Calculated properties

With r2SCAN, we obtain for Sb substituting for S (next to 1 Hg and 3 Zn) in Cd2HgZn3S6 (space group P3m1) (1 in 18) a substitution energy of 2.58 eV.

With HSE06, we obtain for substitutional cadmium on the silver site (Cd$_\text{Ag}$) (next to 6 Ag and 6 Pd) in tetragonal Pd$_{4}$Ag$_{5}$ (space group I4/mmm) (1/15 substitution) (remark: doubtful) a substitution energy of -0.97 eV.

Calculations on substitutional hafnium on the gallium site (Hf$_\text{Ga}$) (4-fold site) in orthorhombic Ca$_{2}$Ga$_{2}$O$_{5}$ (space group Ima2) (1/8 substitution) with r2SCAN (remark: doubtful) yield a substitution energy of -1.27 eV.

With SevenNet-l3i5 (machine-learned potential), we obtain for Cr substituting for Co in TaCo2 (space group Fd-3m) (1 in 16) a substitution energy of -0.06 eV.

With HSE06, we obtain for P substituting for Se (site 3 of 3) in La6GeSe5 (space group C2/m) (1 in 15) a substitution energy of 0.58 eV.

With PBEsol, we obtain for Ta substituting for Ti in Ti2FePt (space group P4/mmm) (1 in 16) a substitution energy of 0.64 eV.

With HSE06, we obtain for As substituting for Si (site 2 of 2) in Pt4Ni2GeSi2 (space group Pm) (1 in 8) a substitution energy of 1.53 eV.

With PBEsol, we obtain for In substituting for Pd (10-fold site) in Hf2VPd2Ni2As4 (space group Pm) (1 in 6) a substitution energy of 2.54 eV.